AlMgCsF6(0 1 1) surface in Imma by r2SCAN+rVV10 => surface energy 0.8 J/m²
SnAl2Ga3La3O14 in P321 by DFT (r2SCAN) => formation energy -2.9 eV per atom
In2Ba(0 1 1) surface in Imma by DFT (r2SCAN) (remark: on (011), N next to Ba, H to In) => energy of NH3's fragments side by side in r2SCAN -0.05 eV
orthorhombic CaZrO3 in Pnma by DFT-PBEsol => largest move of an atom round the self-trapped electron 0.000 Å
Ca2Hf7O16 in R-3 by the study of doping limits (r2SCAN, against HSE06's band edges) => n-type doping limit below the conduction-band bottom 0.97 eV, p-type doping limit above the valence-band top 1.54 eV
ZrNi2Ge in P6_3/mmc by DFT (r2SCAN) => formation energy -0.6 eV per atom
AlGaCu2S4 in I-4 by HSE06+D3 => calculated least direct gap 2.80 eV, calculated band gap with spin-orbit coupling 2.79 eV, density 4.04 g/cm³, energy above competing phases 1 meV/atom
ZrHfP(1 0 0) surface in Pnnm by DFT (r2SCAN) => adsorption energy of whole H2 in r2SCAN -0.26 eV
Nb2Co3Ge in P63/mmc, (0001) surface, no spin by DFT-PBEsol => surface energy 2.5 J/m²
MoTaO4 in Cmmm, neutral molybdenum vacancy (V_Mo), molybdenum chemical potential at its upper limit by r2SCAN+U => formation energy 3.6 eV
Ni2In-type AlZr2(10-13) surface by DFT (r2SCAN) => work function 3.6 eV
LiGdP4O12 in C2/c by DFT (r2SCAN) => bulk modulus 60 GPa
ScPt2Si in Cmcm, (131) surface by DFT (r2SCAN) => surface energy 1.7 J/m²
Hf6CoN4 in Cmcm by DFT (r2SCAN) => formation energy -1.5 eV per atom
MgBaO2(10-10) surface in P3_121 by DFT (r2SCAN) => ionization energy 3.3 eV
Ga4Co8Fe3Sc in R-3m, neutral cobalt vacancy (V_Co), cobalt chemical potential at its upper limit by DFT (r2SCAN) => formation energy 0.3 eV
Ni2NdGe2 in I4/mmm by DFT (r2SCAN) => shear modulus 54 GPa, Young's modulus 142 GPa
AlNiTa4(1 1 0) surface in P4/mcc, nonmagnetic calculation by DFT (r2SCAN) => surface energy 3.0 J/m²
langasite-type HfGa5La3O14 by DFT (r2SCAN) => shear modulus 49 GPa, Young's modulus 131 GPa
NaSb(PO4)2 in C2/m, neutral Sb vacancy, Sb-rich by r2SCAN+rVV10 => formation energy 11.3 eV
OsPa in Pm-3m by DFT (r2SCAN) => volume 20 Å³ per atom
La2Pt3Ge in Pmm2 by r2SCAN+rVV10 => density 11.60 g/cm³, cohesive energy 6.28 eV/atom, states at Fermi level 0.48 per eV per atom
Zn3MgSe4 in I-42m, substitutional lithium impurity at the magnesium site (Li_Mg) by the study of a defect (r2SCAN, against HSE06's band edges, with one trapped carrier's self-interaction removed) => defect's formation energy in mid-gap, under the growth that favours it 0.01 eV
AlSr3O4F in I4/mcm by DFT (r2SCAN) => electronic permittivity by r2SCAN 3.19
MoHf2Si2 in P4/mbm by DFT (r2SCAN) => adsorption energy of CO by r2SCAN -2.493 eV
GaInO3 II(10-12) surface by r2SCAN+rVV10 => surface energy 1.6 J/m²
Al4Gd(0 1 1) surface in Imma by DFT (r2SCAN) => work function 4.3 eV
Ni4BaO8 in R-3m by r2SCAN+U => density 4.68 g/cm³, energy above competing phases 48 meV/atom
Zn2SeS in P-4m2 by DFT-PBEsol => mean surface energy of the equilibrium shape 0.453 J/m², share of the equilibrium shape on its main form of face 67 %, flatness of the equilibrium shape 1.01, elongation of the equilibrium shape 1, sphericity of the equilibrium shape 0.90, formation energy of a 5 nm particle -0.659 eV per atom
YPd2Ge in Pnma, (101) surface by DFT (r2SCAN) => surface energy 1.3 J/m²
HoSbTe3 in R-3m by r2SCAN+D4 => density 6.54 g/cm³, energy above competing phases 45 meV/atom
Ag8PdGe7Si8P24 in Cm by DFT (r2SCAN) (remark: the magnetic order is undecided) => magnetic moment 0.0 μB per atom